First-principles data

According to RPBE on rescaled r2SCAN geometries, N trapped at a vacancy of O in RuO2 [P42/mnm] (N next to 3 Ru) (remark: not checked against measurements; run without spin, though r2SCAN would give the crystal moments) has a binding energy Eb between the vacancy and the N interstitial (zero-point vibrations omitted, positive if binding is favourable) of 5.05 eV and a zero-point-corrected vacancy binding energy E_bind of interstitial N (ZPE from r2SCAN, positive when binding is favorable) of 5.07 eV.
At the r2SCAN+rVV10 on rescaled r2SCAN geometries level, the bound N–vacancy pair, with the vacancy on the C site, in trigonal Ta2C [P-3m1] (N next to 6 Ta) (remark: not checked against measurements) shows a binding energy Eb between the vacancy and the N interstitial (zero-point vibrations omitted, positive if binding is favourable) of 3.22 eV and a zero-point-corrected vacancy binding energy E_bind of interstitial N (ZPE from r2SCAN, positive when binding is favorable) of 3.23 eV.